DFT results

[DFT (r2SCAN)] (100)-oriented NiFe2 surface (space group C2/m, #12), slab thickness = 12.3 Å: WF = 4.93 eV
[HSE06@PBE] Rb2PtC2 (space group P-3m1): computed VBM–CBM gap = 1.88 eV
[PET-MAD-S 1.6 (machine-learned potential)] NaGaF4 (space group Cmcm): Debye temperature (elastic) = 445.5 K
[DFT (LDA)] ZrGeSi4N8 (space group Pm, #6) (remark: doubtful: it includes the strain energy of another functional's geometry): energy relative to the composition-weighted average of GeSi2N4 and ZrSi2N4 in their Pm forms = 29.03 meV/atom